Computed values

When a Ga atom (bonded to 4 O at 1.81 to 1.89 Å) (the highest in coupling of 3 such) in low-density a-InGaZnO4 model with ρ = 5.24 g·cm⁻³ (sample 1, generated by quenching, no defect introduced) is calculated with r2SCAN meta-GGA (remark: such values missed their lab check; a learned potential made the glass; the sign means little, as η is near 1), the gallium-71 quadrupolar coupling C_Q is 19.5 MHz and the quadrupolar asymmetry parameter ηQ is 0.98.